With rev-vdW-DF2, we obtain for the H-transfer step from adsorbed CHCCC to the Ru(101̄5) surface, CHCCC* → CCCC* + H* a dTS(C-H), breaking bond of 1.56 Å, an abs(ν_imag) at the TS, rigid slab of 819 cm^-1, a Bader charge on the adsorbate in the transition state (net) of -1.47 e and a ΔZPE‡ (forward) of -0.15 eV.
Calculations on c-[C(CH₂CH₃)(O)CCHCHCHCH]* + O* → c-[C(CH₂CH₃)(O)CCCHCHCH]* + OH* on Mo(321) with rev-vdW-DF2 yield a dTS(C-H), breaking bond of 1.50 Å, a transition-state H–O distance for the bond being formed of 1.29 Å, an abs(ν_imag) at the TS, rigid slab of 1514 cm^-1, a Bader charge on the adsorbate in the transition state (net) of -3.00 e and a ΔZPE‡ (forward) of -0.19 eV.
Calculations on the reaction Rh(cod)(Cp)* → Rh(cyclo[CCHCHCHCH])(cod)* + H* on Rh(111) precovered with 5.1 H per nm² (1.57 nm² cell, cod: 1,5-cyclooctadiene) with rev-vdW-DF2 (remark: the barrier may be too high, as the path starts above the reactants' lowest state) yield a dTS(C-H), breaking bond of 1.53 Å, an abs(ν_imag) at the TS, rigid slab of 713 cm^-1, a Bader charge on the adsorbate in the transition state (net) of 0.17 e and a ΔZPE‡ (forward) of -0.18 eV.